Calculated properties

AM05 predicts that Sn6N6TeS2 in P-31m has a ΔE_f of 0.2 eV per atom. rVV10 gives C28H24N2O4S4 in P-1 (remark: doubtful: the cell isn't fully relaxed) a ΔE_f of -0.2 eV per atom.